Formula  Symmetry  System  Theory  Result
Mo2Si  P-3m1  -  MS2  mean density of states in a window of roughly ±0.2 eV centred on E_F 0.636 states/eV per atom; mean Fermi velocity ⟨v_F⟩ 5.590 10⁵ m/s
Mo2TiSi3  Amm2  +1.5% uniaxial strain along [010]  r2SCAN+SOC  mean density of states in a window of roughly ±0.2 eV centred on E_F 0.144 states/eV per atom
W2ZrN3  Cm  -  rSCAN  mean density of states in a window of roughly ±0.2 eV centred on E_F 0.312 states/eV per atom
SnPd2Rh  P4/mmm  -  PBEsol+SOC  mean density of states in a window of roughly ±0.2 eV centred on E_F 0.989 states/eV per atom
Cu4AgIn  C2/m  on the lattice of Au4AgIn  rev-vdW-DF2  mean density of states in a window of roughly ±0.2 eV centred on E_F 0.350 states/eV per atom
CoMgSb  F-43m  -  LDA  mean density of states in a window of roughly ±0.2 eV centred on E_F 0.846 states/eV per atom; mean Fermi velocity ⟨v_F⟩ 4.689 10⁵ m/s; Hill shear modulus 50.34 GPa; Hill-averaged Young's modulus 130.6 GPa; elastic stiffness constant C11 181.8 GPa; elastic stiffness constant C12 69.70 GPa
IrV  P4/mmm  cell parameters taken from VNi  PBEsol  mean density of states in a window of roughly ±0.2 eV centred on E_F 0.912 states/eV per atom; mean Fermi velocity ⟨v_F⟩ 5.848 10⁵ m/s
Cu2AuMg  I-4m2  -  LDA  mean density of states in a window of roughly ±0.2 eV centred on E_F 0.302 states/eV per atom; mean Fermi velocity ⟨v_F⟩ 10.79 10⁵ m/s
NbTi2Ge3  P-6m2  -  MS0  mean density of states in a window of roughly ±0.2 eV centred on E_F 0.501 states/eV per atom
Ga2Co2LaB  P4/mmm  +3.38% shear deformation between [100] and [001]  PBEsol  mean density of states in a window of roughly ±0.2 eV centred on E_F 0.564 states/eV per atom; spin polarisation of the electronic states near the Fermi level 24.90 %; maximum atom-resolved spin moment 0.646 Bohr magnetons; strain energy 4.773 meV per atom; shearing stress 3.078 GPa
CuRhZnSi  F-43m  -  r2SCAN+SOC  mean density of states in a window of roughly ±0.2 eV centred on E_F 0.379 states/eV per atom; mean Fermi velocity ⟨v_F⟩ 7.932 10⁵ m/s
TiZr3C  Pm-3m  -  r2SCAN  mean density of states in a window of roughly ±0.2 eV centred on E_F 1.225 states/eV per atom; free-carrier plasma energy averaged over all directions 3.434 eV; direction-averaged ρλ 11.87 10⁻¹⁶ Ω m²